DFT-r2SCAN run on NbAu4 in I4/mmm, tetragonal finished: resistivity–mean free path product along the worst axis = 13.8 ×10⁻¹⁶ Ω m²
DFT-r2SCAN run on HfNb2Mo8 in C2/m, monoclinic finished: resistivity–mean free path product along the worst axis = 12.4 ×10⁻¹⁶ Ω m²
DFT-r2SCAN run on Zr6Pd2O in P21/c, monoclinic finished: resistivity–mean free path product along the worst axis = 53.8 ×10⁻¹⁶ Ω m²
r2SCAN+rVV10 run on Sr2Pd3Bi3 in Immm finished: resistivity–mean free path product along the worst axis = 40.6 ×10⁻¹⁶ Ω m²
DFT-r2SCAN run on Zr3PtP in Cmcm, orthorhombic finished: resistivity–mean free path product along the worst axis = 37.2 ×10⁻¹⁶ Ω m²
r2SCAN+rVV10 run on La2Y2S3 in C2/m finished: resistivity–mean free path product along the worst axis = 37.4 ×10⁻¹⁶ Ω m²
DFT-r2SCAN run on CrMn3Rh12 in P4/mmm, tetragonal finished: resistivity–mean free path product along the worst axis = 12.3 ×10⁻¹⁶ Ω m², spin polarisation of the current = 3 %
r2SCAN+rVV10 run on La4Cu3Bi8 in P-4m2, tetragonal finished: resistivity–mean free path product along the worst axis = 166 ×10⁻¹⁶ Ω m²
DFT-r2SCAN run on Mg2Rh5B2Sb in P4/mbm, tetragonal finished: resistivity–mean free path product along the worst axis = 34.1 ×10⁻¹⁶ Ω m²
DFT-r2SCAN run on Tb2Ni2In in Cmmm finished: resistivity–mean free path product along the worst axis = 30.3 ×10⁻¹⁶ Ω m²
DFT-r2SCAN run on Sr3Mg2Ag7 in R-3m, rhombohedral finished: resistivity–mean free path product along the worst axis = 22.6 ×10⁻¹⁶ Ω m²
DFT-r2SCAN run on Cu2TiIn in P63/mmc finished: resistivity–mean free path product along the worst axis = 25.6 ×10⁻¹⁶ Ω m²